Task: estimate the r2SCAN+U result for Li3Cu4NiO8 [No. 12].
Answer: average volume per atom 9 Å³ per atom

Q: What does r2SCAN+U+rVV10 give for KBaVCl6 [P-31c]?
A: The average volume per atom is 30 Å³ per atom.

Task: estimate the r2SCAN meta-GGA result for Sr2IrZn3Ga4 [No. 115].
Answer: average volume per atom 20 Å³ per atom

Task: estimate the r2SCAN meta-GGA result for LaInAl [No. 187].
Answer: average volume per atom 28 Å³ per atom